r2SCAN gives ZnScY₂ [Imm2, no. 44] a shear modulus of elasticity of 35.7 GPa, an elastic modulus of 87.4 GPa, a Poisson's ratio of 0.23, a volumetric mass density of 4.65 g/cc, a B of 53.0 GPa and an AU of 0.11.
r2SCAN+rVV10 predicts that C₁₆H₂₀N₈O₈Zn [P-1, no. 2] has a shear modulus of elasticity of 8.1 GPa, an elastic modulus of 21.3 GPa, a Poisson's ratio of 0.32, a volumetric mass density of 1.75 g/cc, a B of 15.7 GPa and an AU of 7.4.
r2SCAN+rVV10 gives SnYSe [P4/nmm, no. 129] a shear modulus of elasticity of 40.8 GPa, an elastic modulus of 103 GPa, a Poisson's ratio of 0.27, a volumetric mass density of 6.33 g/cc, a B of 72.9 GPa and an AU of 0.90.
r2SCAN gives sodium bis(oxalato)borate (NaBC₄O₈) [Cmcm, no. 63] a shear modulus of elasticity of 13.8 GPa, an elastic modulus of 34.5 GPa, a Poisson's ratio of 0.25, a volumetric mass density of 2.15 g/cc, a B of 19.2 GPa and an AU of 4.5.